DFT results

HSE06, on the structure from r²SCAN+U+rVV10, of the electrons alone, at long wavelengths predicts that beta-CuB₄O₇ has a n_HSE06 of 1.799 and a HSE06 birefringence of 0.087.